Calculations on the second reaction intermediate (IM2) in the aqueous-phase Si–O scission of the SiO2 model cluster SiF3-OSi(OH)3 by HF (1 further explicit water, etchant at 1 mol/L, associative path; at this point: adduct) with B3LYP-D4/C-PCM (remark: a structure keeps a stray imaginary mode) yield a Si-O distance (bond to the leaving group) of 1.865 Å. Calculations on the band of the symmetric W-F stretch of F bonded to W (one mode per cell) at the reacting site after the step WF6 → WF5* + F* on Ru(0001), with a quarter layer of O in hcp hollows (2×2) (1.0 nm² cell) with GGA-PBEsol (remark: not checked against measurements; the product may have lower forms) yield an infrared intensity (per cell, field normal to the surface) of 130 km/mol. Calculations on the aqueous cleavage of the Si-O bond of SiH(GeH3)2-OH (a cluster model of SiGe) by H3PO4 (3 further explicit waters, etchant at 1 mol/L, an alternative to the lowest path found, associative path) with LC-ωPBE-D3(BJ)/SMD//B3LYP-D4 (remark: this method missed its lab check; rough, as a constrained structure stands in for a saddle) yield a Gibbs energy barrier at 25 °C (largest rise from the reactants or any minimum reached first) of 59.1 kJ/mol. Calculations on a loss peak (mostly the O-H stretch of hydrogen-bonded OH bonded to Si) in the infrared difference spectrum (after less before, reacting groups only, field normal to the surface, 20 cm-1 line width) of the step O-Ru(C5H5)* + HCOOH → O-Ru(O2CH)* + CpH (earlier: RuCp2 binds at O-H and loses Cp as CpH) on (101)-oriented alpha-cristobalite SiO2 with 4.9 Q3 Si-OH surface sites per nm² (cell covering 1.6 square nanometres) with r2SCAN+rVV10 (remark: such values missed their lab check in r2SCAN+rVV10; the product may have lower forms) yield a harmonic wavenumber of 3530 cm-1. With rev-vdW-DF2, we obtain for the band of the torsion of SH bonded to Ge (one mode per cell) at the reacting site after the step S-H* + SiMe3(NMe2) → S-SiMe3* + HNMe2 on (SH + H)/Ge(100)-(2×1) with one pair on every dimer and all pairs oriented alike along the row (cell covering 1.3 square nanometres) (remark: the product may have lower forms) a harmonic wavenumber of 343 cm-1. Calculations on the 60 Ga atoms in amorphous Ga-Zn oxide (Ga:Zn = 5:1) (defect-free, quenched sample 6) with r²SCAN (remark: not checked against measurements; a learned potential made the glass) yield a mean initial-state Ga 1s binding-energy shift (of the 43 bonded to 4 O, relative to the mean of all) of 0.06 eV, a mean initial-state Ga 1s binding-energy shift (of the 14 bonded to 5 O, relative to the mean of all) of -0.17 eV and a mean initial-state Ga 1s binding-energy shift (of the 3 bonded to 6 O, relative to the mean of all) of -0.10 eV. With r2SCAN with semicore states, we obtain for an O atom (bonded to 2 In and 2 Zn at 1.90 to 2.20 Å) in amorphous indium gallium zinc oxide with an atomic ratio of In:Ga:Zn = 1:1:2 (quenched, defect-free, sample ID 7) (remark: such values missed their lab check; a learned potential made the glass) a quadrupole coupling C_Q of ¹⁷O of -1.81 MHz. Calculations on a Ga atom (bonded to 5 O; to 4 O without the defect; 3.93 Å from the defect) at an O vacancy holding one H (charge +1; as H on metal; the missing O was bonded to 2 Ga and 2 Zn; nearest metals Ga at 2.2 Å, Zn at 2.4 Å, Ga at 2.4 Å, Zn at 2.6 Å and Ga at 3.5 Å) in a-Ga-Zn-O (cation ratio Ga:Zn = 2:1) with HSE06 on r2SCAN geometries (remark: such values missed their lab check; a learned potential made the glass; the sign means little, as η is near 1) yield a quadrupole coupling C_Q of ⁷¹Ga of 14.7 MHz.